Calculated properties

Sr2HfZrO6 in I4/m; r2SCAN+D3(BJ)-ATM; effective mass of electrons 0.67 m_0
Mg3Cd3S4Te2 in P3m1; HSE06 hybrid DFT; effective mass of electrons 0.21 m_0
titanium orthosilicate in Pnc2; PBEsol+U; effective mass of electrons 2.18 m_0
MgBe3S2Te2 in Amm2; r2SCAN meta-GGA; effective mass of electrons 0.37 m_0
Cd4Mg2STe5 in P3m1; r2SCAN meta-GGA; effective mass of electrons 0.14 m_0
BaSiP2O8 in C2/m; r2SCAN+D4; effective mass of electrons 0.53 m_0
SrPbZnO2ICl in Cm; mBJ; effective mass of electrons 0.84 m_0
Rb3AuC4N4 in R3c; r2SCAN meta-GGA (remark: doubtful: two programs disagree under PBEsol); effective mass of electrons 2.22 m_0
RbVBr6 in C2/m; r2SCAN meta-GGA (remark: doubtful); effective mass of electrons 2.01 m_0
ordered Mg0.5Cd0.5SiS3 in R3; r2SCAN meta-GGA; effective mass of electrons 0.52 m_0
SrAl2Po4 in I422; DFT (PBEsol); effective mass of electrons 0.23 m_0
ZrPtGe in F-43m; r2SCAN meta-GGA; effective mass of electrons 1.10 m_0